Computed values

Task: estimate the G0W0 with the Bethe-Salpeter equation (from r2SCAN) result for Hg5S4O14 in C2 (remark: estimated for the indirect exciton, with the direct one at 3.87 eV).
Answer: calculated optical gap by G0W0 and the Bethe-Salpeter equation 3.79 eV

Task: estimate the r2SCAN result for the TiCuGd$_{2}$O$_{6}$(101) surface in P2$_{1}$/m.
Answer: surface energy 1.30 J/m2

Task: estimate the r2SCAN+U result for Sn$_{2}$Ti$_{5}$Cu$_{7}$Na$_{14}$O$_{28}$ in P2/m.
Answer: formation energy -2.02 eV/atom

Q: What does r2SCAN give for Co2Zn in I4/mmm?
A: The magnetic moment is 1.19 μB/atom.